First-principles data

With r²SCAN, we obtain for ordered NbAs₀.₅P₀.₅ (Pc, No. 7) (-1.5% strain applied along the [100] axis) a strain energy of 4.462 meV per atom and a tension-positive uniaxial stress of -5.599 GPa.